First-principles data

tetragonal PbTiO3 in P4mm by hybrid DFT (HSE06) -> electronic dielectric constant 5.23, minimum optical phonon frequency at q = 0 100 cm^-1, highest zone-centre phonon wavenumber with the longitudinal-optical (LO) correction 920 cm^-1; vs lab value: electronic permittivity = 6.25